Compound & Symmetry & Case & Theory & Result & lab value \\
\hline
Mg2MnWO6 & R3 & - & DFT (r2SCAN) & calculated density 5.90 g cm⁻³; energy relative to the most stable decomposition products 14 meV per atom; atomization energy per atom 5.72 eV/atom & - \\
(1 0 5) Co$_2$CaSi$_2$ surface & I4/mmm, tetragonal & spin polarization neglected & r2SCAN+rVV10 & surface energy γ 1.9 J/m² & - \\
(1 3 1) Pd$_5$Hf surface & Cmmm, orthorhombic & - & DFT (r2SCAN) & E$_{ad}$ (intact H$_2$O, r2SCAN) -1.00 eV & - \\
Pd12Cu6Sb & R-3 & (32-51) surface & DFT (r2SCAN) & surface energy γ 1.4 J/m² & - \\
IrIn6 & P4/mmm & (102) surface & DFT (r2SCAN) & surface energy γ 0.5 J/m² & - \\
CoFe$_4$V & P4/mmm, tetragonal & - & DFT (r2SCAN) & formation energy -0.1 eV/atom & - \\
tungsten semicarbide & Pbcn, orthorhombic & dilute limit of Ta doping & DFT (r2SCAN) & enthalpy of dissolution per Ta atom -1.17 eV; ΔH$_{sol}$(Ta) at saturation -0.15 eV; Ta solute misfit volume ΔV 1.7 Å³ & - \\
Ag2SnSe3 & Cmc21 & - & DFT (r2SCAN) & volume per atom 28 Å³/atom & - \\
chalcopyrite MgSiSb$_2$ & - & - & r2SCAN+rVV10 & calculated E$_{gap}$ 1.1 eV & - \\
thallium bismuth telluride & R-3m, rhombohedral & - & DFT (r2SCAN) & shear modulus of elasticity 19 GPa; Young's modulus (Y) 47 GPa & - \\
(1 0 0) Al$_4$BaS$_7$ surface & Pmn2$_1$, orthorhombic & - & DFT (r2SCAN) & surface energy γ 0.6 J/m² & - \\
Sn$_4$CaTe$_5$ & I4/mmm, tetragonal & - & G0W0@r2SCAN & calculated QP gap at the G0W0 level 0.56 eV & - \\
cobalt metatitanate & R32, rhombohedral & - & DFT (r2SCAN) & calculated E$_{gap}$ 0.9 eV & CoTiO3 (R-3): band gap = 2.2 eV \\
(5 1 0) Pt$_7$Mn$_3$ surface & C2/m, monoclinic & - & RPBE & DFT-RPBE adsorption energy E$_{ads}$ of H -0.37 eV; energy of adsorption of CH$_3$ (GGA-RPBE) 0.74 eV; relative adsorption energy E$_{ad}$(H) − E$_{ad}$(CH$_3$) at the RPBE level -1.10 eV & - \\
BiScSe3 & P21/m & - & r2SCANh & calculated E$_g$^dir 1.93 eV; calculated band gap in the presence of spin-orbit coupling 1.03 eV; calculated density 5.81 g cm⁻³; energy relative to the most stable decomposition products 26 meV per atom & - \\
Nd2Ga2Se & R-3m & - & DFT (r2SCAN) & bulk modulus K 73 GPa & - \\